Calculated properties

Ba2PuHfO6 [R-3, #148] was studied in r2SCAN+U, where its energy above the ground-state hull equals 17 meV/atom and its D_calc equals 8.36 g cm⁻³. Li3FeSiO5 [Pna2_1, #33] was studied in r2SCAN+U, where its energy above the ground-state hull equals 4 meV/atom and its D_calc equals 2.99 g cm⁻³.